Formula; Space group; Case; Functional; Remark; Surface energy [J/m²]
V3Ga2; P4/mbm; (100) face, 6.5-Å-thick slab; DFT-r2SCAN; -; 2.59
Pd3NiCu2; P4/mmm; (110) surface, 8.3 Å film; HISS; doubtful: it includes the strain energy of another functional's geometry; 1.09
YTaGe; P4/nmm; (100) surface, 6.0 Å film; DFT-r2SCAN; -; 1.95
MnCoGe; P-62m; (10-10) face, 10.5-Å-thick slab; DFT-r2SCAN; -; 1.63
NiCu5Al6; Cmmm; (010) face, 12.3-Å-thick slab; DFT-r2SCAN; -; 0.95
ordered In0.6Ga0.4Te0.6Se0.4; I4/mmm; (100) face, 8.3-Å-thick slab; DFT-HSE06; doubtful: it includes the strain energy of another functional's geometry; 0.01
MgLa2SnO6; R-3; (11-20) surface, 11.4 Å film; optB88-vdW; doubtful: it includes the strain energy of another functional's geometry; 1.34
AlNbC2; R-3m; (11-20) face, 9.3-Å-thick slab; WC; doubtful: it includes the strain energy of another functional's geometry; 3.00
ZrRh3Zn2; P-3m1; (10-10) surface, 3.8 Å film; DFT-r2SCAN; -; 2.08
SrPtAl2Si; I4mm; (100) face, 10.5-Å-thick slab; DFT-r2SCAN; -; 1.18
RbNa2SbO4; I-42m; (100) face, 14.9-Å-thick slab; MS-PBEl; doubtful: it includes the strain energy of another functional's geometry; 0.43
Hf2N; Pnnm; (001) surface, 4.8 Å film; DFT-r2SCAN; -; 2.49
LaNi4Si2; I4/mcm; (101) face, 12.8-Å-thick slab; PET-OMat-S (machine-learned potential); -; 1.38
CsLiSnCl6; P312; (11-20) face, 13.0-Å-thick slab; DFT-r2SCAN; -; 0.23
NiZrGeAs; P4/nmm; (100) face, 5.6-Å-thick slab; DFT-r2SCAN; -; 1.74
SrPtGa3; I4mm; (100) surface, 10.9 Å film; DFT-r2SCAN; -; 0.97
Cu2P; Fm-3m; (111) face, 6.2-Å-thick slab; DFT (LDA); doubtful: it includes the strain energy of another functional's geometry; 1.02
CoNi2Cu; I4/mmm; (100) surface, 5.2 Å film; DFT-PBEsol; -; 2.51
PdNi2Au3Sn6; P-3m1; (10-10) surface, 7.1 Å film; HSEsol; doubtful: it includes the strain energy of another functional's geometry; 1.02
TiRuRhIn; F-43m; (110) face, 8.8-Å-thick slab; HISS; doubtful: it includes the strain energy of another functional's geometry; 2.36
Cs4Cl3Br; I4/mmm; (100) surface, 7.0 Å film; PBEsol+D3; doubtful: it includes the strain energy of another functional's geometry; 0.19
YNiP2; I-4m2; (100) surface, 9.4 Å film; OFR2; doubtful: it includes the strain energy of another functional's geometry; 1.71
YTi2Ga2; I4/mmm; (100) face, 6.0-Å-thick slab; DFT-HSE06; doubtful: it includes the strain energy of another functional's geometry; 1.68
MoNiB2; P21/m; (010) face, 6.0-Å-thick slab; DFT-r2SCAN; -; 3.20
Rb2CdZn2S4; C2/m; (010) surface, 3.9 Å film; DFT-r2SCAN; -; 0.35
Au3Sn2Bi; P21/m; (010) face, 8.4-Å-thick slab; DFT-PBEsol; -; 0.57
Y2IrNi; Amm2; (010) face, 5.8-Å-thick slab; DFT-r2SCAN; -; 1.60
La2Rh2In3; C2/m; (100) face, 14.1-Å-thick slab; N12; doubtful: it includes the strain energy of another functional's geometry; 1.07
Zn3S2Te; P3m1; (11-20) face, 5.9-Å-thick slab; DFT-HSE06; -; 0.31
KZnP; P-6m2; (11-20) face, 12.1-Å-thick slab; DFT-PBEsol; -; 0.59
TiAl2; Pmmn; (010) face, 3.7-Å-thick slab; DFT (LDA); doubtful: it includes the strain energy of another functional's geometry; 1.73
Zn4Al3; P63/m; (0001) face, 9.2-Å-thick slab; DFT-HSE06; doubtful: it includes the strain energy of another functional's geometry; 0.50